When a freestanding sheet of ordered W$_{0.5}$Mo$_{0.5}$S$_2$ is calculated with GGA-PBEsol, the mean nearest-neighbor separation is 2.393 Å, the geometric thickness (center to center of the outermost atoms) is 3.124 Å, the a-axis lattice constant is 3.144 Å, the lattice parameter b is 5.446 Å and the mean distance d$_{avg}$ of the 3 nearest atoms from the S site is 2.395 Å.